Calculated properties

crystal; symmetry; system; method; remark; formation energy [eV]
MgCdHgS3; Cm; neutral Hg vacancy (site 2 of 2), 24-atom cell, from the pure elements; r²SCAN+D4; -; 3.38
Pt-In-Ga compound Pt3In8Ga; Pm-3m; neutral Pt vacancy (V_Pt), 24-atom supercell, referenced to the pure elements; PBEsol; -; 1.98
Ca3MgO4; P4/mmm; neutral Ca vacancy (site 2 of 2), 32-atom cell, from the pure elements; HSE06; doubtful: it includes the strain energy of another functional's geometry; 9.54
hafnium gallium carbide (Hf2GaC); R-3m; neutral C vacancy (V_C), 28-atom supercell, referenced to the pure elements; r²SCAN+SOC; doubtful: it includes the strain energy of another functional's geometry; 3.50
LaRhPF; P4/nmm; neutral F vacancy (V_F), 32-atom supercell, referenced to the pure elements; HSE06; doubtful: it includes the strain energy of another functional's geometry; 5.79
Mn-Ru-Co-Ga compound MnRuCoGa; F-43m; neutral Co on the Mn site (Co_Mn), 32-atom supercell, referenced to the pure elements; PET-OMat-S (machine-learned potential); -; 0.88
In2Al5P4As3; R3m; neutral As vacancy (V_As) (site 3 of 3), 42-atom supercell, referenced to the pure elements; r²SCAN; -; 2.36
Y3Ru2Al9; Immm; neutral Al vacancy (9-fold site), 42-atom cell, from the pure elements; HSE06; doubtful: it includes the strain energy of another functional's geometry; 2.26
RuCoGaSi; F-43m; neutral Co vacancy, 32-atom cell, from the pure elements; PBEsol; -; 1.15
lanthanum palladium silicide (La2PdSi3); Fmmm; neutral Pd vacancy (V_Pd), 24-atom supercell, referenced to the pure elements; r²SCAN; -; 2.29
Ta-Nb-Mo compound TaNbMo6; P4/mmm; neutral Nb on the Mo site (Nb_Mo) (site 3 of 3), 32-atom supercell, referenced to the pure elements; r²SCAN; -; 0.07
Mg3La4Zn; P4/mmm; neutral La vacancy (14-fold site), 32-atom cell, from the pure elements; SG4; doubtful: it includes the strain energy of another functional's geometry; 1.99
SrRh6SbAs3; P-6m2; neutral As on the Rh site (As_Rh) (4-fold site), 33-atom supercell, referenced to the pure elements; optB88-vdW; doubtful: it includes the strain energy of another functional's geometry; 2.45
tungsten titanium vanadium oxide (W2TiVO8); P2/m; neutral O vacancy (Vac_O) (next to 2 V and 1 W), 24-atom supercell, referenced to the pure elements; HSE06; "not the ground state; doubtful: it includes the strain energy of another functional's geometry"; 5.53
SnGe2Si2; Imm2; neutral Ge on the Sn site (Ge_Sn) (site 2 of 2), 30-atom supercell, referenced to the pure elements; PBEsol; -; -0.24
Ti-Pd-Au compound TiPd4Au3; I4/mmm; neutral H interstitial defect (H_i), 32-atom supercell, referenced to the pure elements; r²SCAN; -; 0.40
CrFe2Ni9; P4/mmm; neutral Cr vacancy, 48-atom cell, from the pure elements; PBEsol; -; 1.37
copper mercury indium selenide (CuHg2InSe4); Cm; neutral In vacancy (V_In), 32-atom supercell, referenced to the pure elements; PBEsol+D3(BJ); doubtful: it includes the strain energy of another functional's geometry; 3.01
MgAs2O6; P-31m; neutral O vacancy, 27-atom cell, from the pure elements; GAM; doubtful: it includes the strain energy of another functional's geometry; 3.44
lanthanum iridium copper silicide (La2Ir4CuSi3); P-4m2; neutral O interstitial defect (O_i), 30-atom supercell, referenced to the pure elements; SOGGA; doubtful: it includes the strain energy of another functional's geometry; -2.21
Ag-Cu compound Ag3Cu4; P1; neutral Ag vacancy (V_Ag) (next to 5 Ag and 7 Cu), supercell size: 35 atoms, chemical potential limit: Cu-rich; WC; doubtful: it includes the strain energy of another functional's geometry; 1.64
Ca-Ag-Al compound CaAgAl6; P4/mmm; neutral Al vacancy (V_Al) (4-fold site), 32-atom supercell, referenced to the pure elements; PET-OMAD-S (machine-learned potential); -; 0.98
bismuth indium telluride (BiInTe3); P-1; neutral Bi on the Te site (Bi_Te) (next to 3 Bi), 30-atom supercell, referenced to the pure elements; HSE06+D3(BJ); doubtful: it includes the strain energy of another functional's geometry; 1.23
Nb-Al-Sn compound Nb12Al3Sn; Pmmm; neutral Nb vacancy (V_Nb) (site 2 of 5), 32-atom supercell, referenced to the pure elements; optPBE-vdW; doubtful: it includes the strain energy of another functional's geometry; 1.80